Computed values

Formula, Space group, Case, Functional, Remark, Result
the reaction RhCl(CO)2* + BH2* → Rh(CO)2* + BH2Cl* on Rh(111), -, -, rev-vdW-DF2, this method missed its lab check, transition-state energy relative to the separately adsorbed reactants 0.63 eV
non-crystalline Ga-Zn oxide of metal composition Ga:Zn = 1:5, -, "O atom (bonded to 4 Zn at 1.82 to 2.18 Å), defect-free, quenched sample 2", r2SCAN with semicore states, such values missed their lab check; a learned potential made the glass, oxygen-17 quadrupolar coupling C_Q 3.51 MHz
bare Cu(100), -, "ordered monolayer of the phosphonic acid C2H7O3P (R-PO(OH)2 → RPO3H* + ½ H2, R = ethyl), 5.26 molecules per nm², 2 per cell", rev-vdW-DF2, "this kind of calculation missed its lab check; a proton has passed between the heads, so the equation gives their average form", "monolayer thickness (top atom of the uncoated surface to top atom of the molecules, excluding H) 5.6 angstrom"
elementary step CH2NH* + * → CHNH* + H* on CoSi2(111) with Si termination, -, -, rev-vdW-DF2, -, C-H bond length in the transition state (breaking bond) 1.50 angstrom; magnitude of the TS imaginary frequency with the slab atoms held fixed 865 cm^-1; net atomic Bader charges summed over the adsorbate in the transition state -1.14 e; zero-point energy contribution to the forward activation barrier -0.16 eV
the gas-phase dissociative ionization e⁻ + AlMe2(NSi2H6) → AlMe2 + NSi2H6⁺ (rearranged) + 2 e⁻, -, -, B2GP-PLYP-D3(BJ)//ωB97X-D3(BJ), not checked against measurements, thermodynamic threshold energy at 0 K 10.72 eV
AlN(10-10) surface with every topmost Al capped by one NH2 and every topmost N by one H, -, "surface N atom (bonded to Al, and to W of the adsorbate; accepting an H bond from N; level with the adsorbate-free surface's top heavy atom) beside the adsorbed product of the step N-H* + WF6 → N-WF5* + HF, coverage 1.08 per nm²", r2SCAN+rVV10, the product may have lower forms, nitrogen–aluminum bond length 1.83 angstrom; N–W bond length to the adsorbate 1.77 angstrom; H···A contact length of the accepted hydrogen bond (D = N) 2.37 angstrom
N-for-O substitution in amorphous In-Ga oxide with 1 In to every 2 Ga, -, "at an O site originally bonded to Ga at 1.84 Å, Ga at 1.88 Å, In at 2.17 Å", HISS, "a learned potential made the glass; not checked against measurements, and a related check on crystals missed; a single hole may be bound too weakly; one site in one model; includes a lasting rearrangement of the glass", U_eff -0.08 eV
monoclinic HfO2, P21/c, "Co on Hf's site, charge -2, spin 3/2, about C1 symmetry, nucleus: Co with 6 O at 2.06 to 2.29 Å, part of the defect and with the most spin", PBEsol on HSE06 geometries, not checked against measurements, C_Q(⁵⁹Co) 74.2 MHz
the gas-phase dissociative ionization e⁻ + Mg(CF3)Cl → Mg(CF3)⁺ + Cl + 2 e⁻, -, -, PBE0-D3(BJ)//ωB97X-D3(BJ), not checked against measurements, thermodynamic threshold energy at 0 K 12.16 eV
a free-standing (010) film of 8 cation layers cut from monoclinic (P21/c) ZrO2, -, bare, r2SCAN+rVV10, not checked against measurements, E_surf (mean of both faces) 1.6 J m⁻²; energy difference E − E_m (m: bulk monoclinic P21/c phase) 339.2 meV per cation; absolute vacuum-level difference between the two surfaces 0.00 eV
"hydrogen-passivated (2×1) reconstruction of the silicon (001) surface, outside the reaction site", -, "reaction Br* + H* → HBr(g) (recombinative desorption) at neighbouring atoms of two dimers in one row (Si-Br and Ge-H), 2.36 nm² cell", r2SCAN+rVV10, this method missed its lab check on barriers; no saddle was found, reaction barrier 2.94 eV
non-crystalline In–Ga–Zn oxide with [In]:[Ga]:[Zn] = 5:1:3, -, "In atom (bonded to 5 O at 2.01 to 2.53 Å), defect-free, quenched sample 4", HSE06 on r2SCAN geometries, "such values missed their lab check, which had only other elements; a learned potential made the glass", C_Q (e²qQ/h) of ¹¹⁵In 198 MHz